Task: estimate the r2SCAN+rVV10//rev-vdW-DF2 result for the reaction MoF6(g) + 7 SiH2Cl2(g) → MoSi2(s) + 7/2 SiCl4(g) + 3/2 SiF4(g) + 7 H2(g) (remark: this method missed its lab check, putting depositions too far uphill).
Answer: electronic reaction energy -8.59 eV, reaction free energy with each gas at 1 bar (200 °C) -10.13 eV, reaction free energy with each gas at 1 bar (300 °C) -10.39 eV and reaction free energy with each gas at 1 bar (400 °C) -10.67 eV

Task: estimate the r2SCAN+rVV10//rev-vdW-DF2 result for the reaction Mo(CH2CHCHCH2)3(g) + 3 chd(g) → Mo(s) + 3 cyclo[CH2CH2CH2CH2CHCH](g) + 3 CH2CHCCH(g) (chd: 1,3-cyclohexadiene) (remark: this method missed its lab check, putting depositions too far uphill).
Answer: electronic reaction energy 2.96 eV, reaction free energy with each gas at 1 bar (200 °C) 0.77 eV, reaction free energy with each gas at 1 bar (300 °C) 0.33 eV and reaction free energy with each gas at 1 bar (400 °C) -0.10 eV

Q: What does rev-vdW-DF2 give for the reaction Rh(EtCp)(CO)2(g) + 16 H2O(g) → Rh(s) + 9 CO2(g) + 41/2 H2(g) (remark: this method missed its lab check, putting depositions too far uphill)?
A: The electronic reaction energy is 6.61 eV, the reaction free energy with each gas at 1 bar (200 °C) is -3.15 eV, the reaction free energy with each gas at 1 bar (300 °C) is -4.43 eV and the reaction free energy with each gas at 1 bar (400 °C) is -5.77 eV.

Task: estimate the RPBE//rev-vdW-DF2 result for the reaction TaBr5(g) + Si2Cl6(g) + 11/2 H2(g) → TaSi2(s) + 5 HBr(g) + 6 HCl(g) (remark: this method missed its lab check, putting depositions too far uphill).
Answer: electronic reaction energy 6.37 eV, reaction free energy with each gas at 1 bar (200 °C) 3.77 eV, reaction free energy with each gas at 1 bar (300 °C) 3.25 eV and reaction free energy with each gas at 1 bar (400 °C) 2.73 eV

Q: What does rev-vdW-DF2 give for the decomposition of RuO$_{4}$(g) into Ru(s) and 2 O$_{2}$(g) (remark: this method missed its lab check, putting depositions too far uphill)?
A: The electronic reaction energy is 3.29 eV, the reaction free energy with each gas at 1 bar (200 °C) is 2.51 eV, the reaction free energy with each gas at 1 bar (300 °C) is 2.35 eV and the reaction free energy with each gas at 1 bar (400 °C) is 2.20 eV.

Q: What does r2SCAN+rVV10//rev-vdW-DF2 give for the reaction Ir(CH2CHCHCH2)Cp(g) + 121/12 O2(g) → Ir(s) + 9 CO2(g) + 10/3 H2(g) + 13/6 H2O(g) (remark: this method missed its lab check, putting depositions too far uphill)?
A: The electronic reaction energy is -41.82 eV, the reaction free energy with each gas at 1 bar (200 °C) is -43.86 eV, the reaction free energy with each gas at 1 bar (300 °C) is -44.22 eV and the reaction free energy with each gas at 1 bar (400 °C) is -44.61 eV.

Task: estimate the optB88-vdW//rev-vdW-DF2 result for the reaction CoH(PF3)4(g) + 2 Al(CH3)2Cl(g) → CoAl(s) + Al(CH3)Cl2(g) + 4 PF3(g) + 2 CH3(g) + CH4(g) (remark: this method missed its lab check, putting depositions too far uphill).
Answer: electronic reaction energy 4.00 eV, reaction free energy with each gas at 1 bar (200 °C) 0.26 eV, reaction free energy with each gas at 1 bar (300 °C) -0.44 eV and reaction free energy with each gas at 1 bar (400 °C) -1.12 eV

Task: estimate the r2SCAN+rVV10//rev-vdW-DF2 result for the net deposition reaction Ni(PF$_{3}$)$_{4}$ (g) + 6 SiH$_{2}$Cl$_{2}$ (g) -> NiSi$_{2}$ (s) + 4 SiHCl$_{3}$ (g) + 4 PF$_{3}$ (g) + 4 H$_{2}$ (g) (remark: this method missed its lab check, putting depositions too far uphill).
Answer: electronic reaction energy 1.05 eV, reaction free energy with each gas at 1 bar (200 °C) -2.29 eV, reaction free energy with each gas at 1 bar (300 °C) -2.89 eV and reaction free energy with each gas at 1 bar (400 °C) -3.50 eV

Q: What does rev-vdW-DF2 give for the reaction 3 Ir(CH2CHCH2)(CO)3(g) + 5 SiH3N(CH3)2(g) → Ir3Si5(s) + 3 CH3CHCH2(g) + 5 CH3NCH2(g) + 9 CO(g) + 17/2 H2(g) (remark: this method missed its lab check, putting depositions too far uphill)?
A: The electronic reaction energy is 5.77 eV, the reaction free energy with each gas at 1 bar (200 °C) is -6.53 eV, the reaction free energy with each gas at 1 bar (300 °C) is -8.79 eV and the reaction free energy with each gas at 1 bar (400 °C) is -11.05 eV.

Task: estimate the r2SCAN+rVV10//rev-vdW-DF2 result for the reaction 5 Nb(CH3O)5(g) + 3 SiHCl3(g) → Nb5Si3(s) + 25 CO(g) + 69/2 H2(g) + 9 HCl(g) (remark: this method missed its lab check, putting depositions too far uphill).
Answer: electronic reaction energy 63.07 eV, reaction free energy with each gas at 1 bar (200 °C) 16.02 eV, reaction free energy with each gas at 1 bar (300 °C) 8.15 eV and reaction free energy with each gas at 1 bar (400 °C) 0.24 eV

Task: estimate the rev-vdW-DF2 result for the reaction WOF4(g) + 5 SiH4(g) → WSi2(s) + 2 SiF2(g) + SiO(g) + 10 H2(g) (remark: this method missed its lab check, putting depositions too far uphill).
Answer: electronic reaction energy -0.16 eV, reaction free energy with each gas at 1 bar (200 °C) -4.53 eV, reaction free energy with each gas at 1 bar (300 °C) -5.36 eV and reaction free energy with each gas at 1 bar (400 °C) -6.20 eV

Task: estimate the RPBE//rev-vdW-DF2 result for the reaction 1/2 [RuF5]2(g) + 3/4 Si3H8(g) → RuSi(s) + 5/4 SiF4(g) + 3 H2(g) (remark: this method missed its lab check, putting depositions too far uphill).
Answer: electronic reaction energy -10.69 eV, reaction free energy with each gas at 1 bar (200 °C) -12.25 eV, reaction free energy with each gas at 1 bar (300 °C) -12.55 eV and reaction free energy with each gas at 1 bar (400 °C) -12.85 eV